Calculations on ScAlN2 (space group P3m1) with PBE+rVV10L yield a lowest ω_opt(Γ) (< 0 if imaginary) of 202.1 cm^-1. With PW91, we obtain for Al2Fe3Mo3 (space group R-3m) a density of states N(E) averaged over approximately E_F ± 0.2 eV of 0.686 states/eV per atom, a spin polarization near the Fermi level of 7.74 % and a largest atomic spin magnetic moment of 1.950 μ_B.